First-principles data

r2SCAN+rVV10 predicts that La8Sb3Te4Se (R-3m, no. 166) has a normalized first moment of the occupied Sb 5p projected density of states about EF of -2.50 eV, an occupation n_5s per Te atom of 1.6, a normalized first moment of the occupied Te 5s projected density of states about EF of -12.11 eV, an occupation n_5p per Te atom of 4.4, a normalized first moment of the occupied Te 5p projected density of states about EF of -3.87 eV and an occupation n_4p per Se atom of 4.5. r²SCAN predicts that NaTlN (C2/m) has a volume of 21 A^3/atom. r2SCAN+U predicts that Mn5MgO7F (R3m, no. 160) has an electron DOS effective mass of 6.7 mₑ, an effective DOS Nc (T = 300 K) of 4.4e+20 cm^-3, a spacing of the two lowest conduction bands in the spin channel of the CBM of 0.23 eV, a valence band DOS mass of 28 mₑ, a valence-band effective DOS at 300 K of 3.7e+21 cm^-3 and a VB1–VB2 splitting in the spin channel of the VBM of 0.00 eV. r²SCAN gives Mg14YSi (Amm2, no. 38) a shortest Mg–Si bond length of 2.95 Å, a closest Mg–Mg contact distance of 2.98 Å and a shortest Y–Si bond length of 3.09 Å. r²SCAN predicts that Sn3Y10Te3 (P-62m, no. 189) has an occupation n_5s per Te atom of 1.6, a normalized first moment of the occupied Te 5s projected density of states about EF of -12.80 eV, an occupation n_5p per Te atom of 4.3 and a normalized first moment of the occupied Te 5p projected density of states about EF of -4.64 eV. r²SCAN predicts that TcTl2Cl2F4 (C2/m, no. 12) has a TCW of -9.4 K. r²SCAN gives Ga2InAu (R3m, no. 160) an electronic DOS at the Fermi energy of 0.32 per eV per atom. r²SCAN gives Nb2PdGa3 (P63/mmc) a mean imaginary dielectric constant ε₂ due to interband transitions at wavelengths of 800 to 2500 nm of 41.